Simulation summary

At the r2SCAN meta-GGA level, intermetallic FePdAu2 [P4/mmm, tetragonal] shows a magnetisation μ0M of 0.63 T and a spin polarization at the Fermi level of -36 %.
According to r2SCAN meta-GGA, intermetallic Zr6FeZn2 [P-62m, hexagonal] has a magnetisation μ0M of 0.022 T and a spin polarization at the Fermi level of -25 %.
At the r2SCAN+rVV10 level, Br8 Ge2 K1 Pu1 [P-1, triclinic] shows a magnetisation μ0M of 0.14 T.
At the r2SCAN meta-GGA level, intermetallic La4Y5 [I4/mmm, tetragonal] shows a magnetisation μ0M of 0.072 T and a spin polarization at the Fermi level of 33 %.